Simulation summary

With PBEsol, we obtain for a Te_B center in tantalum boride (Ta₃B₂) (P4/mbm, #127) (1 in 12) a substitutional energy of 4.82 eV.
With SevenNet-0 (machine-learned potential), we obtain for Sn substituting for Ga in Ga2AlAs3 (I-4m2) (under -1.2% of biaxial strain in the (001) plane, 1 in 10) a substitutional energy of 0.82 eV.
With r²SCAN, we obtain for a Nb_In center in zinc-blende indium monoantimonide (1 in 16) (remark: doubtful) a substitutional energy of 1.76 eV.
With r²SCAN, we obtain for an Y_W center in tungsten diphosphide (C2/m, #12) (1 in 12) a substitutional energy of 0.11 eV.
With SevenNet-0 (machine-learned potential), we obtain for an Ag_Ni center (14-fold site) in intermetallic ScNi₅Al₄ (P4/mmm, #123) (1 in 20) a substitutional energy of 1.45 eV.
Calculations on a Cl_Te center (site 5 of 5) in Se₂Te₅Zn₇ (Cm, #8) (1 in 15) with PET-MAD-S 1.6 (machine-learned potential) yield a substitutional energy of -0.09 eV.
Calculations on Sb substituting for Te in BaH2TeO2F4 (Pmn21) (1 in 4) with r²SCAN yield a substitutional energy of -0.25 eV.
Calculations on a Zn_Rh center in intermetallic MgFeRhPt (F-43m, #216) (1 in 8) with r²SCAN yield a substitutional energy of 0.96 eV.
With HSE06, we obtain for a Ga_Si center in Ge₂Pd₄Si₂Zr₃ (C2/m, #12) (1 in 6) (remark: doubtful: it includes the strain energy of another functional's geometry) a substitutional energy of 0.42 eV.
With BEEF-vdW, we obtain for Na substituting for Fe in FeGa3 (P42/mnm) (1 in 8) (remark: doubtful: it includes the strain energy of another functional's geometry) a substitutional energy of 3.54 eV.
Calculations on vanadium incorporated on the Mo sublattice in 3R-moly disulfide (R3m, #160) (1 in 12) with rVV10 yield a substitutional energy of -0.09 eV.
Calculations on an I_Te center (next to 2 Cd and 2 Mg) in magnesium cadmium telluride (Mg₃CdTe₄) (P-4m2, #115) (1 in 16) with HSE06 (remark: doubtful: it includes the strain energy of another functional's geometry) yield a substitutional energy of 1.61 eV.
Calculations on a Mo_W center in manganese tungsten nitride (MnWN₂) (P6₃/mmc, #194) (1 in 8) with r²SCAN (remark: doubtful) yield a substitutional energy of -0.06 eV.
Calculations on a Re_Nb center in hexagonal niobium diboride (1 in 8) with MS0 (remark: doubtful: it includes the strain energy of another functional's geometry) yield a substitutional energy of 3.00 eV.
Calculations on a Ta_Zr center in intermetallic ZrZn₃ (Pm-3m, #221) (1 in 8) with optB88-vdW (remark: doubtful: it includes the strain energy of another functional's geometry) yield a substitutional energy of 0.99 eV.
With r²SCAN+D3(BJ)-ATM, we obtain for a Nb_Ta center in β-trilithium tantalate (C2/c, #15) (1 in 4) a substitutional energy of 0.68 eV.